First-principles data

pair of neutral Sn and Lu atoms in vacuum, lowest electronic state found, head-on collision, vs. center-of-mass energy by scalar-relativistic PBE0 (remark: not checked against measurements) → r_min at 1000 eV 0.731 angstrom, r_min at 3000 eV 0.538 angstrom
an isolated pair of neutral Ba and La atoms, lowest electronic state found, head-on collision, by centre-of-mass energy by scalar-relativistic PBE0 (remark: not checked against measurements) → r_min at 1000 eV 0.750 angstrom, r_min at 3000 eV 0.538 angstrom
pair of neutral Al and Ca atoms in vacuum, lowest electronic state found, head-on collision, vs. center-of-mass energy by scalar-relativistic PBE0 (remark: not checked against measurements) → r_min at 1 eV 2.186 angstrom, r_min at 3 eV 1.944 angstrom, r_min at 10 eV 1.566 angstrom, r_min at 30 eV 1.248 angstrom, r_min at 100 eV 0.939 angstrom, r_min at 300 eV 0.646 angstrom
pair of neutral Cu and I atoms in vacuum, lowest electronic state found, head-on collision, vs. center-of-mass energy by scalar-relativistic Hartree-Fock (remark: not checked against measurements) → r_min at 1000 eV 0.637 angstrom, r_min at 3000 eV 0.4569 angstrom
pair of neutral C and La atoms in vacuum, lowest electronic state found, head-on collision, vs. center-of-mass energy by scalar-relativistic MP2 (remark: not checked against measurements) → r_min at 1 eV 1.449 angstrom, r_min at 3 eV 1.400 angstrom, r_min at 10 eV 1.286 angstrom, r_min at 100 eV 0.886 angstrom, r_min at 300 eV 0.653 angstrom, r_min at 1000 eV 0.4391 angstrom
pair of neutral H and Cu atoms in vacuum, lowest electronic state found, head-on collision, vs. center-of-mass energy by scalar-relativistic CCSD(T) (remark: not checked against measurements) → r_min at 1000 eV 0.1584 angstrom, r_min at 3000 eV 0.0796 angstrom
pair of neutral Kr and Hf atoms in vacuum, lowest electronic state found, head-on collision, vs. center-of-mass energy by scalar-relativistic Hartree-Fock (remark: not checked against measurements) → r_min at 300 eV 0.929 angstrom, r_min at 1000 eV 0.681 angstrom, r_min at 3000 eV 0.503 angstrom
pair of neutral C and Mn atoms in vacuum, lowest electronic state found, head-on collision, vs. center-of-mass energy by scalar-relativistic Hartree-Fock (remark: not checked against measurements) → r_min at 10 eV 1.151 angstrom, r_min at 30 eV 0.921 angstrom, r_min at 100 eV 0.707 angstrom, r_min at 300 eV 0.524 angstrom, r_min at 1000 eV 0.3334 angstrom, r_min at 3000 eV 0.2057 angstrom
an isolated pair of neutral Ar and Fe atoms, lowest electronic state found, head-on collision, by centre-of-mass energy by scalar-relativistic ωB97M-V (remark: not checked against measurements) → r_min at 1 eV 2.208 angstrom, r_min at 3 eV 1.824 angstrom, r_min at 10 eV 1.492 angstrom, r_min at 30 eV 1.209 angstrom, r_min at 100 eV 0.909 angstrom, r_min at 300 eV 0.694 angstrom
an isolated pair of neutral F and Mg atoms, lowest electronic state found, head-on collision, by centre-of-mass energy by scalar-relativistic MP2 (remark: not checked against measurements) → r_min at 1000 eV 0.3152 angstrom, r_min at 3000 eV 0.1839 angstrom
pair of neutral Si and Tl atoms in vacuum, lowest electronic state found, head-on collision, vs. center-of-mass energy by scalar-relativistic ωB97M-V (remark: not checked against measurements) → r_min at 300 eV 0.832 angstrom, r_min at 1000 eV 0.587 angstrom, r_min at 3000 eV 0.409 angstrom
pair of neutral Ni and As atoms in vacuum, lowest electronic state found, head-on collision, vs. center-of-mass energy by scalar-relativistic ωB97M-V (remark: not checked against measurements) → r_min at 1 eV 1.697 angstrom, r_min at 3 eV 1.601 angstrom, r_min at 10 eV 1.433 angstrom, r_min at 30 eV 1.230 angstrom, r_min at 100 eV 0.995 angstrom, r_min at 300 eV 0.785 angstrom